Computed values

r2SCAN predicts that interstitial Cu at the Frank partial of interstitial type in Si (Fd-3m) (Burgers vector 1/3⟨111⟩, line along ⟨110⟩, fault plane (111), core structure: 5/7 ring, with every atom fourfold, one defect per 15.4 Å of line) has a nearest-neighbor distance of Cu in bulk, q = +1 of 2.42 Å and a q_Löwdin(Cu), bulk, defect charge +1 of 0.88 e.